First-principles data

TiSn3S8 in P-3m1, Sb substituting for S (site 3 of 4), 1 in 24
functional: rev-vdW-DF2
remark: doubtful: the moment doesn't fit the electron count, so bands are partly filled on this k-mesh
calculated gap between filled and empty levels: 0.000 eV

TaNb5As2P4 in P1, substitutional Ti on the Ta site, 1 in 4
functional: HSE06
calculated gap between filled and empty levels: 0.000 eV

HfSnS2Se2 in C2/m, Sb substituting for Sn (next to 4 S and 2 Se), 1 in 4
functional: r2SCAN+D3(BJ)
remark: doubtful: the moment doesn't fit the electron count, so bands are partly filled on this k-mesh
calculated gap between filled and empty levels: 0.000 eV

RbKPdBr4 in Pmmm, neutral K-on-Rb antisite defect, 28-atom cell
functional: HSE06
calculated gap between filled and empty levels: 2.637 eV